Computed values

Formula; Symmetry; System; Theory; Remark; Result
Zn3P2O8; P-1; -; GW (G0W0@r²SCAN); -; calculated band gap 6.1 eV
NbMo2Pt2Al4; C222; at 4 GPa; DFT (LDA); -; density of states within about 0.2 eV of the Fermi level 0.781 states/eV per atom
hafnium antimonide Hf5Sb4; I4/m; -; DFT-HSE06; -; calculated band gap 0.0 eV
calcium hafnium tin oxide Ca3HfSnO7; I4mm; -; WC; doubtful: it includes the strain energy of another functional's geometry; formation energy -2.9 eV/atom